Simulation summary

formula & symmetry & system & theory & remark & principal ¹⁷⁷Hf hyperfine value (smallest in size) [MHz] & principal ¹⁷⁷Hf hyperfine value (middle in size) [MHz] & principal ¹⁷⁷Hf hyperfine value (largest in size) [MHz] \\
\hline
monoclinic hafnia & P2_1/c & N–Ti complex (N_O–Ti_Hf), charge 0, spin 1/2, on the O site with 3 Hf at a mean 2.08 Å, about C1 symmetry, nucleus: Hf with 6 O at 2.02 to 2.27 Å and 1 N at 2.22 Å, 2.22 Å from the atom with the most spin & HSE06 hybrid DFT & hardly checked against measurements for such a metal; this charge is never the stable one; the isotropic part lacks core polarization & -15.4 & -15.9 & -17.3 \\
HZO & Pc & Sc–H complex (Sc_Hf–H_i), polar orthorhombic phase, Hf and Zr in alternate (001) planes, charge -1, spin 1/2, about C1 symmetry, nucleus: Hf with 7 O at 2.04 to 2.28 Å and 1 H at 2.42 Å, 3.36 Å from the atom with the most spin & HSE06 hybrid DFT & hardly checked against measurements for such a metal; this charge is never the stable one; the isotropic part lacks core polarization & -7.82 & -11.1 & -12.4 \\